DFT results

With r2SCAN+rVV10, we obtain for the reaction CH2CH(CH3)2* → H* + CH2C(CH3)2(g) (β-hydride elimination; the group's β H atom goes to the Ge atom that bore the alkyl) at the two atoms of one dimer (Ge-CH2CH(CH3)2 and Ge-H) on otherwise H-covered Ge(001)-2×1 (2.56 nm² cell) a ZPE contribution to the activation energy of -0.19 eV and a ZPE contribution to the reaction energy, taken to the separated products of -0.19 eV.

With r2SCAN+rVV10, we obtain for the reaction O-Fe(iPr-amd)* + H2O → O-Fe(OH)* + HiPr-amd (co-reactant's ligand exchange; following O-H* + Fe(iPr-amd)2 → O-Fe(iPr-amd)* + HiPr-amd; the grafted Fe is bonded to one O and one OH of the surface; iPr-amd = N,N'-diisopropylacetamidinato) on silanol-terminated SiO2(101) in the α-cristobalite structure, α_OH = 4.9 OH/nm² (single silanols only) (1.63 nm² supercell) a change in activation energy on including ZPE, with the adsorbed state as the initial state of -0.07 eV, a ΔE_ZPE of the TS with respect to the separated reactants of 0.04 eV, a ZPE shift of the initial-state adsorption energy (before reaction) of 0.12 eV and a ΔZPE of reaction (separated reactants → separated products) of 0.10 eV.